DFT results

crystal & method & remark & formation energy referenced to gas-phase HF, CH$_{4}$ and H$_{2}$ [eV] \\
\hline
adsorbed CHF$_{2}$ on Rh(100) & RPBE//rev-vdW-DF2 & the same calculation in rev-vdW-DF2 missed its lab check & 2.44 \\